| formula | symmetry | system | theory | remark | result |
|---|---|---|---|---|---|
| ScSe2 | P-1 | - | PBEsol | - | volume per atom 23.2 Å³/atom |
| Cu₂HgS₂SeSnTe | Cm, monoclinic | - | HISS | - | mixing enthalpy with respect to Fmm2 Cu₂HgSnS₂Se₂ and Fmm2 Cu₂HgSnS₂Te₂ 1.743 meV atom⁻¹ |
| ordered Sr₀.₅Ca₀.₅O | I4₁/amd, tetragonal | +3% uniaxial strain along [110] | MACE-MPA-0 (machine-learned potential) | - | E_strained − E_unstrained 6.321 meV atom⁻¹; uniaxial tensile stress (negative in compression) 4.194 GPa |
| Fr2CaH4 | I4/mmm | - | r2SCAN+SOC | - | harmonic mean of the directional hole effective masses 0.935 m0 |
| Cd₃MgSe₃Te | P3m1, trigonal | on the lattice of MgZn3Se3Te | MACE-MPA-0 (machine-learned potential) | without LO-TO splitting | highest-frequency Γ mode without LO–TO splitting 319 cm⁻¹ |
| O₁₂Pb₃Sr₄Zr | P1̄, triclinic | +1.6% biaxial strain in the (010) plane, other dimensions held | r2SCAN | - | theoretical lowest direct bandgap 1.509 eV |
| NbTi5C6 | P-3m1 | - | PBEsol | - | near-Fermi-level density of states (DOS, window half-width ≈ 0.4 eV) 0.222 states/eV per atom; VRH shear modulus G 195.7 GPa; VRH Young's modulus 474.7 GPa; elastic stiffness coefficient c11 537.1 GPa; elastic stiffness coefficient c12 136.6 GPa; elastic stiffness coefficient c13 157.0 GPa |
| CoRuTa | P6₃/mmc, hexagonal | -1.5% uniaxial strain along [0001] | HSE06 | - | near-Fermi-level density of states (DOS, window half-width ≈ 0.2 eV) 0.366 states/eV per atom; E_strained − E_unstrained 4.319 meV atom⁻¹; uniaxial tensile stress (negative in compression) -7.165 GPa |
| O₃PdTe | P2₁/m, monoclinic | - | r2SCAN+rVV10 | - | volume per atom 15.1 Å³/atom |
| HI₂K | I4/mcm, tetragonal | - | r2SCAN | without LO-TO splitting | highest-frequency Γ mode without LO–TO splitting 753 cm⁻¹ |
| I₆NiSr₂ | C2/m, monoclinic | - | r2SCAN+rVV10 | without LO-TO splitting | highest-frequency Γ mode without LO–TO splitting 218 cm⁻¹ |
| AlAu₄Zn₂ | I4/mmm, tetragonal | - | PBEsol | without LO-TO splitting | highest-frequency Γ mode without LO–TO splitting 253 cm⁻¹ |
| CoHf₅ | P4/mmm, tetragonal | - | HSE06 | - | elastic stiffness coefficient c33 153.7 GPa; elastic stiffness coefficient c44 69.70 GPa; Poisson's ratio (Voigt–Reuss–Hill average) 0.317; vL (polycrystal) 3.788 km s⁻¹; polycrystalline transverse sound velocity 1.962 km s⁻¹; θD^el 240.1 K |
| MgNScZr₂ | P4/mmm, tetragonal | +2.4% biaxial strain in the (001) plane, other dimensions held | HSE06 | - | theoretical energy gap 0.00 eV |
| InLu₂O₆Sn₃ | C2/m, monoclinic | - | HISS | - | volume per atom 16.2 Å³/atom |
| O₂RbSc | P6₃/mmc, hexagonal | +2% uniaxial strain along [1-100], other dimensions held | MS0 | - | E_strained − E_unstrained 4.288 meV atom⁻¹; uniaxial tensile stress (negative in compression) 4.265 GPa |
| LiN₉Na₂ | C2/m, monoclinic | - | PBEsol | doubtful | formation enthalpy -0.20 eV per atom |
| LaSb₂Se₂Y₃ | Pm, monoclinic | - | PBEsol | - | volume per atom 26.9 Å³/atom |
| RhScZn₄ | F4̄3m, cubic | - | BLYP | - | electron effective mass 1.55 m0 |
| Cd₃MgSSeTe₂ | Pm, monoclinic | - | MACE-MPA-0 (machine-learned potential) | - | bulk modulus B0 39 GPa |
| CoGaNi₂ | P4/mmm, tetragonal | -3% uniaxial strain along [001] | HSEsol | without LO-TO splitting | highest-frequency Γ mode without LO–TO splitting 298 cm⁻¹ |
| Al₂NiRh | P3m1, trigonal | - | rSCAN | - | volume per atom 13.5 Å³/atom |
| AuGe₃Sr | I4mm, tetragonal | - | HSE06 | - | near-Fermi-level density of states (DOS, window half-width ≈ 0.2 eV) 0.189 states/eV per atom |
| Se₄Sn₃Te₂ | P3m1, trigonal | at 2 GPa | rVV10 | doubtful: it relaxed to a cell whose proportions differ from the given one's by over 8% | near-Fermi-level density of states (DOS, window half-width ≈ 0.2 eV) 0.483 states/eV per atom |
| CdHgZn2S4 | R3m | -3% uniaxial strain along [11-20] | r2SCAN+D3(BJ) | - | volume per atom 21.9 Å³/atom |
| ordered HgS₀.₂Se₀.₈ | I4̄, tetragonal | - | Stillinger-Weber (force field) | without LO-TO splitting | highest-frequency Γ mode without LO–TO splitting 330 cm⁻¹ |
| Zn2Cd3SSe4 | Imm2 | - | PBEsol | - | lowest zone-centre optic mode frequency (negative when imaginary) 36.94 cm⁻¹ |
| HgMgO₃Zn | P2/m, monoclinic | +1% uniaxial strain along [001] | r2SCAN | - | static dielectric constant κ 13.7 |
| NSc₂ | P6₃mc, hexagonal | - | r2SCAN | - | ρλ along the c-axis 20.10 10⁻¹⁶ Ω m² |
| PdPt₃ | I4/mmm, tetragonal | +3% biaxial strain in the (001) plane | r2SCAN | - | near-Fermi-level density of states (DOS, window half-width ≈ 0.2 eV) 1.597 states/eV per atom; average Fermi velocity 3.028 10⁵ m/s; direction-averaged in-plane stress σip (positive for tension) 3.796 GPa |
| YRhC2 | Amm2 | +2% uniaxial strain along [010], other dimensions held | PBEsol | - | near-Fermi-level density of states (DOS, window half-width ≈ 0.2 eV) 0.204 states/eV per atom; E_strained − E_unstrained 5.896 meV atom⁻¹; uniaxial tensile stress (negative in compression) 7.167 GPa |
| Ga₃In₂P₃SeTe₂ | Pmm2, orthorhombic | - | MACE-MPA-0 (machine-learned potential) | - | formation enthalpy -0.37 eV per atom |